Compound	Symmetry	Method	Remark	Result
Ba4SbI2Cl3	Cm, monoclinic	PET-OMat-S (machine-learned potential)	-	mean atomic volume 45.7 Å³ per atom
W4Mo3	R3m, rhombohedral	EAM (force field)	-	shear modulus (VRH average) 142.2 GPa; Young's modulus (Voigt–Reuss–Hill average) 367.4 GPa; stiffness matrix element C11 480.3 GPa; stiffness matrix element C12 197.8 GPa; stiffness matrix element C13 201.8 GPa; stiffness matrix element C33 480.0 GPa
BaSrZn2O2S2	P3m1	WC	-	calculated E_gap 2.28 eV
NbTa2Ru3	Cmmm	SevenNet-l3i5 (machine-learned potential)	doubtful: the cell and its end members may not have kept one structure	E_mix (ref. NbTa5 and NbRu5, both Cmmm) -260.5 meV per atom
GeTe3	P4/mmm	r2SCAN	-	mean atomic volume 29.9 Å³ per atom
ordered Mg0.25Cd0.25Hg0.5Se	I-42m, tetragonal	LDA	-	ΔHf -0.51 eV per atom
Ba4Hg2BiAsSb2	Pm, monoclinic	r2SCAN	-	mean atomic volume 37.0 Å³ per atom
ScAu5	F-43m, cubic	PBEsol	-	density of electronic states g(E) within roughly 0.2 eV on either side of the Fermi level 0.559 states/eV per atom; shear modulus (VRH average) 39.16 GPa; Young's modulus (Voigt–Reuss–Hill average) 108.1 GPa; stiffness matrix element C11 189.2 GPa; stiffness matrix element C12 130.6 GPa; stiffness matrix element C44 47.56 GPa